Simulation summary

free-standing ZrO2 slab (parent phase: polar orthorhombic Pca21, orientation: (001), cation layers: 6), c polar, 53 Å² 1×2 cell, 2 × (OH⁻ on the P+ surface, H⁺ on the P− surface), 1 Mg replacing Zr in the outermost cation layer at P+, 1 oxygen vacancy per cell by r²SCAN on r²SCAN+rVV10 geometries (remark: not checked against measurements; the doped film is only metastable; includes a lasting rearrangement of the host) => E_sol(Mg), rock-salt MgO consumed, monoclinic ZrO2 released 0.319 eV per Mg
a free-standing (001) film of 6 cation layers cut from monoclinic (P21/c) Hf0.5Zr0.5O2, Hf and Zr in alternate planes, 2×1 cell, bare, doped with 1 Mg for Hf and 1 O vacancy per 53 Å² cell, dopants in the outermost cation layer at the face with the lower vacuum level before doping by r²SCAN on r²SCAN+rVV10 geometries (remark: not checked against measurements) => E_sol(Mg), rock-salt MgO consumed, monoclinic HfO2 released -0.009 eV per Mg, change in the vacuum-level step ΔE_vac due to doping (high-E_vac minus low-E_vac surface, labeled before doping) 0.59 eV